Calculated properties

SnZn8 (I4/mmm, #139) | MS1 | volume: 15.9 Å³/atom
Pb7SnS6Se2 (P2/m) | r²SCAN | volume: 27.1 Å³/atom
Zr4Ti2TaBi (Amm2) | r²SCAN | volume: 21.1 Å³/atom
AlCo6Ni (P4/mmm, #123) | r2SCAN+rVV10 | volume: 11.0 Å³/atom